First-principles data

compound, case, method, remark, lower end of the band's harmonic frequency range [1/cm], harmonic vibrational frequency of the band's highest mode [1/cm], harmonic wavenumber ν̃ probed by a surface-normal electric field [1/cm], harmonic vibrational frequency (E ∥ surface) [1/cm]
OH-terminated α-cristobalite SiO₂(101) with 4.9 single Si-OH groups per nm², "band of the Si-O stretch of OH bonded to Si (mixed with the motion of the slab's own bonds; 2 modes per cell) at the reacting site before the step O-HfCl3* + tBuOH → O-HfCl2(OtBu)* + HCl (earlier: HfCl4 binds at O-H and loses Cl as HCl), 1.6 nm² surface cell", r²SCAN+rVV10, such values missed their lab check in r2SCAN+rVV10, 967, 988, 973, 983